First-principles data

- gas-phase ion-pair dissociation e⁻ + C2H5Cl → CH2ClCH2⁺ (rearranged) + H⁻ + e⁻, parent molecule: chloroethane: r2SCAN-D4//ωB97X-D3(BJ) (remark: not checked against measurements) reaction threshold energy from thermochemistry at 0 K 11.10 eV
- second intermediate in the aqueous cleavage of the Si-H bond of Si(OH)F2-H by OH⁻, 3 further explicit waters, etchant at 1 mol/L, associative path; at this point: with the bond broken and a new group on the center: ωB97M-V/SMD//B3LYP-D4 IAO charge on the central Si atom 2.05 e, q_IAO(leaving H) -0.53 e
- (110) MgO/BeO superlattice in the rock-salt structure, 7 and 1 cation planes in turn, stress-free, space group Pm, pseudocubic axes a ≤ b, single domain at 0 K and fixed strain: LDA (remark: not checked against measurements; r2SCAN+rVV10 misses the rise in permittivity seen in real (Be,Mg)O films) cross-plane relative permittivity εr between applied fields of ±1 MV/cm 8.90, electric-field-induced polarisation along the stacking direction at 1 MV/cm 0.70 μC cm⁻², energy storage density (ESD) for a cross-plane field of 1 MV/cm 0.35 J/cm³
- gas-phase dissociative ionization e⁻ + AlMe2(OiPr) → AlMe(OiPr) + CH3⁺ + 2 e⁻: ωB97M-V//ωB97X-D3(BJ) (remark: not checked against measurements) reaction threshold energy from thermochemistry at 0 K 13.37 eV